We ran PBEsol on the (001) surface of Ag in Fm-3m (6.1 Å film) and found that its DOS within ~0.2 eV of E_F is 0.287 states/eV per atom.

When a (010) slab of Nb2AsP in Imm2, orthorhombic (15.3 Å thick) is calculated with r2SCAN+D3(BJ)-ATM, the DOS within ~0.2 eV of E_F is 0.392 states/eV per atom.

When TaTiRu2 in P4/mmm is calculated with PW91, the DOS within ~0.2 eV of E_F is 0.780 states/eV per atom and the avg. Fermi velocity v_F is 3.129 10⁵ m/s.

We ran LDA (VWN) on bcc indium and found that its DOS within ~0.2 eV of E_F is 0.471 states/eV per atom and its avg. Fermi velocity v_F is 14.39 10⁵ m/s.

When a 2D slab of TiSnSe4 in P2/m, monoclinic (2 monolayers) is calculated with vdW-DF2, the DOS within ~0.2 eV of E_F is 0.279 states/eV per atom.

We ran PBE on a (11-20) slab of CoNiCu in P3m1, trigonal (6.3 Å thick) and found that its DOS within ~0.2 eV of E_F is 1.151 states/eV per atom, its spin polarization near E_F is -70.58 % and its max. atomic spin moment m_s is 1.879 μB.

When ZrTi2N3 in Immm is calculated with PBEsol, the DOS within ~0.2 eV of E_F is 0.419 states/eV per atom.

When the (010) surface of TaNbAsP in Imm2 (5.1 Å film) is calculated with PBE, the DOS within ~0.2 eV of E_F is 0.978 states/eV per atom.

When a (11-20) slab of TaNbC2 in R-3m, rhombohedral (6.3 Å thick) is calculated with r2SCAN, the DOS within ~0.2 eV of E_F is 0.391 states/eV per atom.

When ZrPtSi2 in Pmn21, orthorhombic is calculated with r2SCAN, the DOS within ~0.2 eV of E_F is 0.264 states/eV per atom.

When the (0001) surface of Mn3Ir in P63/mmc (7.9 Å film) is calculated with LDA (remark: doubtful), the DOS within ~0.2 eV of E_F is 1.133 states/eV per atom.

We ran r2SCAN on the (010) surface of FeSb2 in Pnnm (12.9 Å film) (remark: doubtful) and found that its DOS within ~0.2 eV of E_F is 0.241 states/eV per atom.

When FeMoSi2 in P21, monoclinic is calculated with r2SCAN+rVV10, the DOS within ~0.2 eV of E_F is 0.549 states/eV per atom, the spin polarization near E_F is -35.11 % and the max. atomic spin moment m_s is 1.827 μB.

We ran optB86b-vdW on the (0001) surface of Pt2Al3 in P-3m1 (10.5 Å film) and found that its DOS within ~0.2 eV of E_F is 0.184 states/eV per atom.

When a (100) surface slab of titanium monosilicide (TiSi) (thickness ≈ 10 Å) is calculated with LDA, the DOS within ~0.2 eV of E_F is 0.582 states/eV per atom.

When FeB-type hafnium monosilicide is calculated with PW91, the DOS within ~0.2 eV of E_F is 0.215 states/eV per atom.

When a (100) slab of Ti2CSi in Pmn21, orthorhombic (6.0 Å thick) is calculated with PBE, the DOS within ~0.2 eV of E_F is 0.414 states/eV per atom.

We ran PBE+rVV10L on a (110) surface slab of zirconium carbide (ZrC) (thickness ≈ 8 Å) and found that its DOS within ~0.2 eV of E_F is 0.467 states/eV per atom.

We ran optB88-vdW on palladium (Pd) and found that its DOS within ~0.2 eV of E_F is 2.213 states/eV per atom and its avg. Fermi velocity v_F is 2.785 10⁵ m/s.

When a 2D slab of 1T-titanium ditelluride (3 monolayers) is calculated with LDA, the DOS within ~0.2 eV of E_F is 0.472 states/eV per atom.

We ran LDA on a (010) slab of titanium diarsenide (TiAs2) in Pnnm, orthorhombic (16.4 Å thick) and found that its DOS within ~0.2 eV of E_F is 0.491 states/eV per atom.

When the (110) surface of NiSi in Pmmn (8.9 Å film) is calculated with PBE, the DOS within ~0.2 eV of E_F is 0.261 states/eV per atom.

When a (010) slab of TiIrSi2 in Pmc21, orthorhombic (9.3 Å thick) is calculated with r2SCAN, the DOS within ~0.2 eV of E_F is 0.609 states/eV per atom.

When a (100) slab of MoRuNi in C2/m, monoclinic (9.3 Å thick) is calculated with r2SCAN+rVV10, the DOS within ~0.2 eV of E_F is 0.938 states/eV per atom.